Simulation summary

Calculations on FeLaSi3 [I4mm, #107] with WC yield a DOS near EF (about ±0.2 eV) of 0.452 states/eV per atom.

With TPSS, we obtain for MgSiSb2 [Cm, #8] a DOS near EF (about ±0.2 eV) of 0.094 states/eV per atom.

Calculations on GaIn4BAs6 [C222, #21] with r²SCAN yield an average volume per atom of 24.6 Å³/atom.

With BEEF-vdW, we obtain for MoTi5 [Cmmm, #65] an average volume per atom of 16.9 Å³/atom.